Computed values

At the an optimally tuned hybrid with spin-orbit coupling level, orthorhombic Ba2TaAs3 (space group Pnma, no. 62) shows a calculated E_gap of 1.35 eV.
At the r²SCAN+rVV10 level, the (100) surface of GaAl3Te6 (space group P1) (remark: may be polar) shows a surface energy γ of 0.55 J/m^2.
According to r2SCAN meta-GGA, cubic Co21Ge2B6 (space group Fm-3m, no. 225) has a bulk elastic modulus of 232 GPa.
According to r²SCAN+rVV10, CdZn3Ga4Sb4Te4 (space group R3m) has an average volume per atom of 29.1 Å^3/atom.
According to r2SCAN meta-GGA, LaHf2N4 (space group Pnma) (remark: the magnetic order is undecided) has a largest atomic magnetic moment of 0.20 Bohr magnetons, a Js of 0.07 T, an abs(P(EF)) of 28 % and an energetic preference for ferromagnetism over the lowest-lying alternative ordering of 3 meV per magnetic atom.
At the r2SCAN meta-GGA level, tetragonal Mg8Ni7RuRh8In8 (space group I-4m2, no. 119) shows an average volume per atom of 15.1 Å^3/atom.
At the r2SCAN meta-GGA level, orthorhombic MnNi12Si12 (space group Pmmm, no. 47) shows a magnetic moment of 0.00 μB/atom.
According to the study of a defect (r²SCAN, against HSE06's band edges), the point defect V(O) in orthorhombic CaTbScO4 (space group Pnma, no. 62) has an oxygen vacancy formation energy (oxygen-poor limit, EF at midgap) of -1.90 eV.